Cs2Ag2ZrTe4 (C222)
functional: r2SCAN meta-GGA
net magnetic moment μ: 0.00 μ_B/atom